reduced-density amorphous InGaZnO4 (ρ = 5.53 g cm⁻³), O atom (bonded to 1 In and 3 Zn; 3.85 Å from the defect) at interstitial H (charge +1; as a hydroxyl; nearest metals Ga at 2.4 Å, Ga at 2.5 Å, In at 2.7 Å, Ga at 2.8 Å and In at 3.5 Å) by r2SCAN (remark: not checked against measurements; a learned potential made the glass; without the cell's charged background, about 0.2 eV higher per unit of positive charge; with the core hole its sign may differ) → O 1s XPS binding energy shift (initial-state approximation) referenced to the mean of all O sites in the defect-free film 0.12 eV, ΔEB(O 1s, initial state) with respect to the same site in the defect-free cell 0.04 eV